Ga2SiSe [I-42d, no. 122] / HSE06 / calculated smallest direct gap: 1.862 eV
K2GeCl6 [I4/m], +1.5% shear strain between [100] and [001] / HISS+SOC / calculated smallest direct gap: 3.920 eV
Al2SSe2 [I41md] / r2SCAN0 / calculated smallest direct gap: 4.528 eV
ZrSnPtS6 [P3m1, no. 156], shear strain of +1.5% between the [1-100] and [0001] directions / GLLB-SC / calculated smallest direct gap: 2.013 eV
CdSn2O5 [Cmcm, no. 63], with the lattice vectors of ZnSn2O5 / PBEsol / calculated smallest direct gap: 1.030 eV
Mg3Zn3S2Te4 [P3m1, no. 156], with the lattice vectors of Cd3Zn3S2Te4 / HISS / calculated smallest direct gap: 1.778 eV
NaKSe [F-43m, no. 216] / HSE06 / calculated smallest direct gap: 2.953 eV
Sr2HfS4 [Pbam, no. 55], uniaxial strain ε = -1% along [010] / QSGW / calculated smallest direct gap: 3.009 eV
YAlI4 [C2/m] / LDA / calculated smallest direct gap: 0.439 eV
ordered Ga0.5Al0.5N [C2/m, no. 12], with the lattice vectors of ScAlN2 / HSE06 / calculated smallest direct gap: 3.018 eV
BaSb2O6 [Pbam] / HSE06 / calculated smallest direct gap: 3.323 eV
KInS [P21/m] / HISS+SOC / calculated smallest direct gap: 1.984 eV
ZrGeO4 [I41/amd, no. 141] / r2SCAN+rVV10 / calculated smallest direct gap: 5.096 eV
Cd4SSeTe2 [P-42m] / SCAN0 / calculated smallest direct gap: 2.075 eV
InGaAl2O6 [R-3], +1% uniaxial strain along [0001] / HISS / calculated smallest direct gap: 6.247 eV
Y2ScInN4 [Cmmm, no. 65] / PBEsol / calculated smallest direct gap: 0.759 eV